{"formula": "CuCo2As2O8", "sg": "P-1", "case": "(001) surface, 12.4 Å film", "xc": "HISS", "VBM depth below vacuum [eV]": 9.0}
{"formula": "La₃Co₃Sb", "sg": "P6₃/m, No. 176", "xc": "DFT (PBEsol)", "density of states within about 0.4 eV of the Fermi energy [states/eV per atom]": 1.238, "spin polarisation of the electronic states near the Fermi level [%]": -42.25, "maximum site-projected spin moment [Bohr magnetons]": 0.924}
{"formula": "ordered LaP₀.₂As₀.₈", "sg": "Immm, No. 71", "case": "(100) facet, 8.6 Å thick layer", "xc": "DFT (r2SCAN)", "surface energy σ [J/m^2]": 1.2}
{"formula": "Ti₂AlC MAX phase", "sg": "P6₃/mmc, No. 194", "case": "Ru at the Al position, 1/8 substitution", "xc": "PET-OMat-S (machine-learned potential)", "substitution energy E_sub [eV]": 1.1}
{"formula": "Ga2Al3N5", "sg": "C2/m", "case": "neutral Al vacancy (site 2 of 2), 40-atom cell, from the pure elements", "xc": "DFT (PBEsol)", "formation enthalpy [eV]": 7.2}
{"formula": "Ti₂RhNiSb₂", "sg": "R3m, No. 160", "case": "(112̄0) facet, 4.2 Å thick layer", "xc": "DFT (LDA)", "net magnetic moment μ [μB/atom]": 0.2}
{"formula": "NaSr₄B₃N₆", "sg": "Im3̄m, No. 229", "case": "neutral Sr interstitial, 28-atom simulation cell", "xc": "hybrid DFT (HSE06)", "theoretical width of the largest electronic gap close to E_F [eV]": 1.688, "theoretical highest occupied to lowest unoccupied eigenvalue gap [eV]": 1.005}
{"formula": "CoPtSe₄", "sg": "P2/m, No. 10", "case": "ultrathin sheet, 1-layer-thick film", "xc": "r2SCAN+rVV10", "heat of formation [eV per atom]": -0.2}
{"formula": "Pd₃Ni₃In₁₄", "sg": "R3m, No. 160", "case": "Co at the Ni position, 1/6 substitution", "xc": "DFT (r2SCAN)", "a-axis length [Å]": 13.21, "unit-cell edge length c [Å]": 8.092, "⟨d⟩ from the doped site to its 9 NNs [Å]": 2.697, "atomic volume change ΔΩ/Ω_0 [%]": -0.090}
{"formula": "Sc₃Ir₂Co", "sg": "P3̄m1, No. 164", "case": "(101̄0) facet, 3.9 Å thick layer", "xc": "DFT (r2SCAN)", "net magnetic moment μ [μB/atom]": 0.3}
{"formula": "MgLaAu₂Zn₂", "sg": "C2/m, No. 12", "xc": "DFT (r2SCAN)", "Debye temperature from elastic wave velocities [K]": 164.7}
{"formula": "Ti₂NbRu₆Al₃", "sg": "C2/m, No. 12", "case": "neutral Al-on-Ti antisite defect, 24-atom cell, μ_i = μ_i(pure element)", "xc": "DFT (PBEsol)", "formation enthalpy [eV]": 0.5}